Calculated properties

## V5MnRu4 in P4/mmm, (110) surface, 8.3 Å film
GGA-PBEsol results
computed band-gap energy: 0.0 eV

## Co2Ag3Cu(11-20) surface in No. 156, 5.4 Å film
HSE12s results
computed band-gap energy: 0.0 eV

## CoPt2Cu(11-20) surface in No. 160, 4.0 Å film
HSE results
computed band-gap energy: 0.0 eV

## Co6Ga5Al(0 1 0) surface in No. 65, 12.0 Å film
HSE results
computed band-gap energy: 0.0 eV